Q: What does r²SCAN+D3(BJ) give for an ultrathin sheet of magnesium gallium sulfide (Mg₂Ga₂S₅) (parallel bilayer, S-on-S stacking)?
A: The bilayer binding energy is 0.171 J m-2.

Q: What does CHGNet 0.3.0+D3(BJ) (machine-learned potential) give for an ultrathin sheet of GaInSSe₂ (2L, θ = 180°, Se atop In)?
A: The bilayer binding energy is 0.372 J m-2.

Task: estimate the r²SCAN+D3(BJ) result for an ultrathin sheet of PSi (bilayer, 180° twist, P above a hollow site).
Answer: bilayer binding energy 0.293 J m-2

Q: What does r²SCAN+D3(BJ) give for an ultrathin sheet of H₂S₂Sr (2L, θ = 180°, H atop S)?
A: The bilayer binding energy is 0.199 J m-2.